{"compound": "cation–anion codoped Pca2₁ Hf0.5Zr0.5O2 (Ta on 12.5% of cation sites, N on 6.25% of anion sites)", "system": "stress-free, one quasi-random Hf14Zr14Ta4O60N4 cell, uniform polarization reversal with oxygen crossing the cation planes, through Pbcm", "method": "DFT-PBEsol", "remark": "not checked against measurements", "polarization reversal barrier [meV per formula unit]": 136.9, "end-point energy difference of the switching path (final minus initial) at fixed dopant arrangement [meV per formula unit]": 5.3, "P_s = ΔP/2 along the c axis [μC/cm²]": 66.8}
{"compound": "Q³ α-cristobalite SiO2(101) surface (4.9 SiOH nm⁻²)", "system": "band of the symmetric C-H stretch of CH3 bonded to In (2 modes per cell) at the reacting site after the step O-SiMe3* + InMe3 → O-InMe2* + SiMe4 (earlier: SiMe3(NMe2) binds at O-H and loses NMe2 as HNMe2), 1.6 nm² cell", "method": "DFT-PBEsol", "remark": "another conformer than in r2SCAN+rVV10; the product may have lower forms", "average length of the stretching bonds [angstrom]": 1.101}
{"compound": "burnt lime", "space_group": "#225", "system": "in shear on (111) along [11-2], other stresses relaxed", "method": "RPBE", "remark": "not checked against measurements; in r2SCAN an instability sets in before the peak", "shear strain (engineering) at peak stress [%]": 42}
{"compound": "Ge(100)-(2×1):H (one H on each dimer atom) after adsorbing 0.8 HF per nm²", "system": "1.28 nm² cell", "method": "r2SCAN+rVV10", "remark": "a rebuilt layer, which a real surface needn't reach; this method missed its lab check on level shifts", "change in the vacuum level from the unmodified surface, with potentials aligned deep in the slab [eV]": 0.29}
{"compound": "molybdenum mononitride", "space_group": "#62", "system": "Pd diffusing by the vacancy mechanism, on Mo's site, paired with a vacancy of Mo, axes b < c < a", "method": "PBEsol on r2SCAN geometries", "remark": "not checked against measurements; the perfect host can distort, which makes this less sure; a structure wasn't relaxed in its final electronic state; activation energies built on it missed their lab check", "migration energy along [010] [eV]": 2.95, "upper bound on the migration barrier for three-dimensional diffusion [eV]": 3.05, "highest saddle-point energy for solute jumps, relative to the most stable solute–vacancy pair [eV]": 0.79}
{"compound": "reaction AlH3(N(CH3)3)* → AlH3* + N(CH3)3* on Al-terminated Al3Ta(110) precovered with 5.7 I per nm²", "system": "1.4 nm² cell", "method": "harmonic transition-state theory on r2SCAN+rVV10//rev-vdW-DF2", "remark": "the same calculation in rev-vdW-DF2 missed its lab check on clean surfaces' barriers; the layer rearranges into a higher form than its reference, and a lower one may exist; an adsorbed state may be short-lived; the surface itself rearranges; only an estimate, as no saddle converged; may be too fast, as any rise to the separated fragments isn't counted", "log10(k_f/s⁻¹) at 200 °C": 0.6, "log10(k_f/s⁻¹) at 300 °C": 3.0, "log10(k_f/s⁻¹) at 400 °C": 4.6}
{"compound": "N_O near the SiO2/Al0.25Ga0.75N heterointerface on the polar faces", "system": "1.2 Å into the amorphous SiO2 from interface 2, the N face, (000-1), of Al0.25Ga0.75N against SiO2, at a site bonded to 2 Si", "method": "DFT-HSE06", "remark": "one site in one model; this method missed its lab check", "isotropic N-14 hyperfine coupling constant of the atom with the largest spin density, charge state +2 [MHz]": 31.4}
{"compound": "indium monophosphide", "system": "Be-for-In substitution neighboring an O-for-P substitution, charge 0, atom: Be with 3 P at 2.14 Å, part of the defect", "method": "r2SCAN ΔSCF", "remark": "such values missed their lab check, which had only other elements; one k-point can split like atoms by about 0.3 eV; functionals differ on Be's initial-state shifts", "initial-state contribution to the Be 1s core-level shift relative to substitutional Be on the In site in charge state -1 [eV]": 0.37, "final-state contribution to the Be 1s core-level shift relative to Be on the In site in charge state -1 [eV]": 0.19}
{"compound": "substitutional Cl on the O site in amorphous In-Ga-O (In:Ga = 2:1)", "system": "mean over sites", "method": "DFT-HSE06", "remark": "a learned potential made the glass; not checked against measurements; a lower hop is often missed; one hop doesn't show how mobile it is", "lowest energy barrier for one Cl jump between sites at charge state +1 [eV]": 1.63}
{"compound": "CF3COOH/monoclinic ZrO2(-111) adsorption system, bare surface", "system": "coverage 0.75 per nm², reacted: split into C2O2F3 (on Zr) and H (on O), 1 O-H bond opened", "method": "rev-vdW-DF2//r2SCAN+rVV10", "remark": "not checked against measurements; other products may be lower", "reaction energy for chemisorption from the gas, with reaction at the surface (negative = exothermic) [eV]": -2.57}
{"compound": "4H-carborundum", "system": "B-for-Si substitution neighboring C on the Si site, 4H polytype, charge 0, C1 symmetry, local vibrational mode: the 2nd highest of 5 found about its light atoms, mostly of atoms other than the defect's C and B, in a phonon gap", "method": "DFT-r2SCAN", "remark": "further local modes may be missing", "fraction of the mode's kinetic energy on a C atom 1.69 Å from the defect C (smaller fraction of 2 such atoms)": 0.03}
{"compound": "low-density a-InGaZnO4 (ρ = 5.53 g/cm³)", "system": "metal atom (of those within 4 Å) whose 1s level changes most at interstitial H (charge +1)", "method": "HSE06 on r2SCAN geometries", "remark": "such values missed their lab check, which had only other elements; a learned potential made the glass; some sites include a lasting rearrangement of the glass", "absolute value of C_Q(¹¹⁵In), averaged over 12 In-occupied sites [MHz]": 263, "¹¹⁵In C_Q magnitude (min. of 12 In sites) [MHz]": 173, "highest absolute value of C_Q(¹¹⁵In) across 12 sites occupied by indium [MHz]": 346, "1σ scatter of absolute ¹¹⁵In C_Q values over 12 sites occupied by In [MHz]": 50, "unsigned ¹¹⁵In QCC (C_Q), avg. of the 8 sites with In–O CN of 5 [MHz]": 279}